Calculated properties

We ran hybrid DFT (HSE06) on AuIn4AlTe8 (P-42m) (in the unit cell of AgIn4AlTe8) and found that its computed minimum direct band gap is 1.042 eV.

We ran PET-MAD-S 1.6 (machine-learned potential) on Mo4AlSiN2 (P-6m2) and found that its mean atomic volume is 12 A^3/atom.